Q: What does r2SCAN give for FrSr₂Ta₃O₁₀ (P4/mmm, #123)?
A: The n-type DOS effective mass is 0.87 m0, the NC (300 K) is 2e+19 cm^-3, the energy offset of the second conduction band from the first is 0.72 eV, the hole eff. mass is 2.7 m0, the mdh* is 5.8 m0 and the effective density of states in the valence band at 300 K is 3.5e+20 cm^-3.

Q: What does r2SCAN give for Rb2KAsO4 (I-42m)?
A: The n-type DOS effective mass is 0.45 m0, the NC (300 K) is 7.6e+18 cm^-3, the energy offset of the second conduction band from the first is 2.91 eV, the hole eff. mass is 3.6 m0, the mdh* is 8.1 m0 and the effective density of states in the valence band at 300 K is 5.8e+20 cm^-3.

Q: What does r2SCAN+rVV10 give for FrPbCl₃ (P4/mbm, #127)?
A: The n-type DOS effective mass is 0.49 m0, the NC (300 K) is 8.6e+18 cm^-3, the energy offset of the second conduction band from the first is 0.10 eV, the hole eff. mass is 0.27 m0, the mdh* is 0.26 m0 and the effective density of states in the valence band at 300 K is 3.3e+18 cm^-3.

Task: estimate the r2SCAN+rVV10 result for CsLiAg₂Cl₄ (I4̄2m, #121).
Answer: n-type DOS effective mass 0.42 m0, NC (300 K) 6.9e+18 cm^-3, energy offset of the second conduction band from the first 2.44 eV, hole eff. mass 1.7 m0, mdh* 1.6 m0 and effective density of states in the valence band at 300 K 5e+19 cm^-3

Task: estimate the r2SCAN+U result for CaAgNiF₆ (C2/c, #15).
Answer: n-type DOS effective mass 4.5 m0, NC (300 K) 2.4e+20 cm^-3, energy offset of the next same-spin conduction band 0.08 eV, energy of the opposite-spin conduction band minimum above the CBM 3.98 eV, hole eff. mass 2.8 m0 and mdh* 2.6 m0

Q: What does r2SCAN+U give for Ba5Gd8Co4O21 (I4/m)?
A: The n-type DOS effective mass is 2.2 m0, the NC (300 K) is 8.1e+19 cm^-3, the energy offset of the next same-spin conduction band is 0.04 eV, the hole eff. mass is 10 m0, the mdh* is 9.0 m0 and the effective density of states in the valence band at 300 K is 6.8e+20 cm^-3.

Task: estimate the r2SCAN+U result for BaGaWO₅ (C2/c, #15).
Answer: n-type DOS effective mass 3.6 m0, NC (300 K) 1.7e+20 cm^-3, energy offset of the next same-spin conduction band 0.03 eV, hole eff. mass 3.1 m0, mdh* 7.3 m0 and effective density of states in the valence band at 300 K 5e+20 cm^-3

Q: What does r2SCAN+rVV10 give for Cs₂GeBr₅F (I4mm, #107)?
A: The n-type DOS effective mass is 0.46 m0, the NC (300 K) is 7.8e+18 cm^-3, the energy offset of the second conduction band from the first is 3.78 eV, the hole eff. mass is 1.4 m0, the mdh* is 2.8 m0 and the effective density of states in the valence band at 300 K is 1.2e+20 cm^-3.

Q: What does r2SCAN+U give for BaMnFeF7 (C2/c)?
A: The n-type DOS effective mass is 31 m0, the NC (300 K) is 4.3e+21 cm^-3, the energy offset of the next same-spin conduction band is 0.00 eV, the energy of the opposite-spin conduction band minimum above the CBM is 3.11 eV, the hole eff. mass is 21 m0 and the mdh* is 9.1 m0.

Task: estimate the r2SCAN result for La₂PtO₂ (I4/mmm, #139).
Answer: n-type DOS effective mass 1.8 m0, NC (300 K) 6.1e+19 cm^-3, energy offset of the second conduction band from the first 0.00 eV, hole eff. mass 0.52 m0, mdh* 1.8 m0 and effective density of states in the valence band at 300 K 5.9e+19 cm^-3

Task: estimate the r2SCAN result for LiGdNiPb (F4̄3m, #216).
Answer: n-type DOS effective mass 4.2 m0, NC (300 K) 2.1e+20 cm^-3, energy offset of the next same-spin conduction band 0.81 eV, hole eff. mass 0.32 m0, mdh* 1.5 m0 and effective density of states in the valence band at 300 K 4.5e+19 cm^-3

Q: What does r2SCAN give for Li₄SiSe₄ (Cmcm, #63)?
A: The n-type DOS effective mass is 1.0 m0, the NC (300 K) is 2.7e+19 cm^-3, the energy offset of the second conduction band from the first is 0.73 eV, the hole eff. mass is 1.0 m0, the mdh* is 1.3 m0 and the effective density of states in the valence band at 300 K is 3.8e+19 cm^-3.